With r²SCAN, we obtain for HfNb₂CrC₄ (C2/m, #12) a DOS within ~0.2 eV of EF of 0.201 states/eV per atom, a spin polarization ratio near the Fermi energy of -38.91 % and a largest local magnetic moment (spin contribution) of 2.379 Bohr magnetons.
With r²SCAN, we obtain for CoAl₂Ge₂ (C2/m, #12) a mass density of 5.552 g/cm^3, an average nearest-neighbor distance ⟨dNN⟩ of 2.412 Å, a lattice parameter a of 8.666 Å, a unit-cell edge length b of 3.732 Å, a lattice parameter c of 9.560 Å and a lattice parameter β (conventional cell) of 92.54 °.
With r²SCAN, we obtain for Fr₃HCl₂ (P3̄m1, #164) (remark: doubtful) a mh* (harmonic average over directions) of 7.050 m_e.
Calculations on α-quartz SiO₂ with non-SCC DFTB (tight binding) yield a structural energy difference relative to the Fd3̄m form of -28.78 meV/atom.
With GGA-PBEsol, we obtain for NiZr4N5 (I4/m) a formation energy per atom of -1.46 eV per atom.
Calculations on Cr8Ir (I4/mmm) (-1.5% uniaxial strain along [001]) with AM05 yield a DOS within ~0.2 eV of EF of 1.048 states/eV per atom.
With r2SCAN+SOC, we obtain for RuCu3Al3 (R3m) (+2% uniaxial strain along [11-20]) a DOS within ~0.2 eV of EF of 0.494 states/eV per atom.
With GAM, we obtain for C10H2F4O2Se (P-1) (remark: doubtful: it includes the strain energy of another functional's geometry) a formation energy per atom of -0.46 eV per atom.
With GGA-PBEsol, we obtain for InY2Pd3 (P4/mmm) (remark: doubtful: the k-mesh, or the interpolation on it, may be too coarse) a DOS within ~0.2 eV of EF of 0.537 states/eV per atom.
With GGA-PBEsol, we obtain for CsCl-type IrAl (uniaxial [001] strain of -0.75%) (remark: doubtful) an average electron speed at the Fermi level of 4.019 10⁵ m/s.
Calculations on Li₈TeSe₃O₁₆ (P2, #3) with mBJ (remark: doubtful) yield a mh* (harmonic average over directions) of 5.744 m_e.
Calculations on Mg2PbZnTe4 (Pm) (+1.5% uniaxial strain along [100]) with PBEsol+D3(BJ) yield a calculated lowest direct band-gap energy E_dir of 1.418 eV.
Calculations on TaNiGe (P-62m) with GGA-PBEsol yield a formation energy per atom of -0.42 eV per atom.
Calculations on WNb2S6 (P-6m2) (at 0.5 GPa) with LAK yield a DOS within ~0.2 eV of EF of 0.580 states/eV per atom.
With HISS, we obtain for PbTiH₄ (R3̄m, #166) (remark: without LO-TO splitting) a top zone-centre optical mode of 1600 cm⁻¹.
Calculations on MgZrSi₂O₇ (C2, #5) with HSE yield an avg. NN distance at the Mg site (4 neighbors) of 2.087 Å.
With LDA (VWN), we obtain for NiCo₅Ge₃ (P6₃/mcm, #193) (remark: doubtful: the smearing may have much effect on the result) a magnetic moment per atom of 0.09 μ_B/atom.
Calculations on a freestanding sheet of CuCl₂ with GGA-PBEsol yield a valence band maximum below the vacuum level of 6.42 eV.
As measured, S (Fddd) has a refractive index of 2.038 (native sulphur). With G0W0+BSE, we obtain for S (P3₂21, #154) a lowest direct exciton binding energy of 0.772 eV, an E_opt (first bright exciton) of 3.632 eV and a BSE refractive index at 589 nm of 2.363.
Calculations on Sc6GaSi (P-6m2) with PET-OMAD-S (machine-learned potential) yield a single-crystal elastic constant C44 of 51.79 GPa, a Poisson's ratio (Voigt–Reuss–Hill average) of 0.245, a polycrystalline longitudinal sound velocity of 5.642 km s⁻¹, a vt (polycrystal) of 3.280 km s⁻¹ and a ΘD (elastic) of 401.5 K.
Calculations on NiHf (Pm-3m) (on the lattice of NiTi) with GGA-PBEsol yield a magnetic moment per atom of 0.00 μ_B/atom.
With DFT-LDA, we obtain for CrP₂Se₆ (R3, #146) (remark: doubtful: it includes the strain energy of another functional's geometry) a formation energy per atom of -0.10 eV per atom.
In the lab, unstrained Pt3Sn (ordered Cu3Au type, Pm-3m) shows a = 3.993 Å. Calculations on L12 Pt₃Sn (Pm3̄m, #221) (uniaxial [111] strain of -2%) with r²SCAN yield a lattice parameter a of 4.019 Å, a mass density of 18.02 g/cm^3, an average nearest-neighbor distance ⟨dNN⟩ of 2.816 Å, a d_min(Pt–first shell) of 2.816 Å, a maximum distance from Pt to its first-shell neighbors of 2.868 Å and a mean transverse normal strain of 0.749 %.
Calculations on Mn₂FeSi (I4/mmm, #139) with MGGAC yield a DOS within ~0.2 eV of EF of 0.914 states/eV per atom, a spin polarization ratio near the Fermi energy of -5.91 % and a largest local magnetic moment (spin contribution) of 2.301 Bohr magnetons.